First-principles data

- SSeZn<sub>2</sub> (P-4m2, tetragonal), Va<sub>Zn</sub><sup>0</sup> defect, 32-atom host supercell: PBE+D3(BJ) (remark: doubtful: the moment doesn't fit the electron count, so bands are partly filled on this k-mesh) net spin magnetic moment per cell 0.887 μB, maximum spin magnetic moment on a single atom 0.138 μB
- MoS<sub>3</sub>SeW (P3m1, trigonal), S<sub>Mo</sub><sup>0</sup> defect, 24-atom host supercell: HSE (remark: doubtful) net spin magnetic moment per cell 0.500 μB, maximum spin magnetic moment on a single atom 0.101 μB